Formula  Space group  Theory  V_zz at the B nucleus [×10²¹ V/m²]  Electric field gradient asymmetry η at the boron nucleus  abs(C_Q) for B [MHz]  Highest nuclear quadrupole resonance frequency of boron [MHz]  V_zz at the C nucleus [×10²¹ V/m²]  Electric field gradient asymmetry η at the carbon nucleus
ThB2C  R-3m  DFT (r2SCAN)  -0.98  0.93  0.962  0.546  3.21  0.36